Computed values

[transition-state theory on HSE06-D3(BJ)//r²SCAN+rVV10] methylated amorphous SiO₂ with 2.8 Si-CH₃/nm² and 1.4 OH/nm² (model of SiOCH), H2 adsorbed on a full inhibitor layer of HCOOH (bound by HCOOH + OH* → CHO2* + H2O; 1.4 per nm²), 1.45 nm² cell (remark: r2SCAN+rVV10 missed its lab check on layers' densities and losses; one patch of a glass that a learned potential made; the slab may have a lower form): kB T² d ln k_des/dT for molecular desorption at 250 °C = 0.02 eV, log10 of the first-order rate constant for molecular desorption in s⁻¹ at 150 °C = 11.9, log10 of the first-order rate constant for molecular desorption in s⁻¹ at 250 °C = 12.0, log10 of the first-order rate constant for molecular desorption in s⁻¹ at 350 °C = 12.0, log10 of the first-order rate constant for molecular desorption in s⁻¹ at 450 °C = 12.0